First-principles data

RPBE on r2SCAN+rVV10 geometries predicts that a shorted FeCAP made of (001)-oriented Pca21 HfO$_{2}$ and Ir(110) electrodes (8 cation planes thick, fcc Ir strained to fit the film, abrupt single-domain model, polarization counted from cubic fluorite, polarized from bottom to top, with one O moved from the film's outermost layer into the electrode at the bottom interface, one per 79 Å², neutral cell) (remark: the same calculation in r2SCAN+rVV10 missed its lab check) has an energy with that O displaced into the electrode, relative to leaving it in place of 4.53 eV.